Calculated properties

formula & space group & case & method & remark & result \\
\hline
hexagonal InAlO$_{3}$ & P6$_{3}$/mmc & +1% biaxial strain in the (10-10) plane & r2SCAN & - & mean atomic volume 11.0 A^3/atom \\
TiWN2 & P-6m2 & -1% biaxial strain in the (0001) plane & rev-vdW-DF2 & doubtful: the average over energy may be far from the value at the Fermi level itself, and can even change the other way & near-Fermi-level density of states (DOS, window half-width ≈ 0.2 eV) 0.432 states/eV per atom \\
TaMo3S5Se3 & P3m1 & +1% biaxial strain in the (0001) plane & HSE06 & doubtful & maximum local spin moment 0.024 μB \\
monoclinic In$_{4}$NPAs$_{2}$ & Cm & Cm order with 46% unlike pairs & r2SCAN & - & a-axis lattice constant 13.59 angstrom; lattice parameter b 4.082 angstrom; length of lattice vector c 7.076 angstrom; mass per unit volume 5.627 g cm⁻³; mean nearest-neighbour distance 2.391 angstrom \\